PET-OMAD-S (machine-learned potential) predicts that GeSe2 [I-42d] has an average volume per atom of 26.6 Å³/atom.
PBE+D3(BJ) gives a C-on-P substitution in gallium phosphide [P3m1, No. 156] (1-in-18 replacement) (remark: doubtful: it includes the strain energy of another functional's geometry) a substitutional energy of 2.67 eV.
LDA predicts that a neutral Hf vacancy defect (next to 4 I and 4 Si) in Hf2Si2PI [P4mm, No. 99] (24-atom supercell) has a density of states within about 0.4 eV of the Fermi energy of 0.326 states/eV per atom.
PBE predicts that a sheet of GaSe has a unit cell dimension a of 3.819 Å and a thickness d from the bottommost to the topmost atom of 4.836 Å.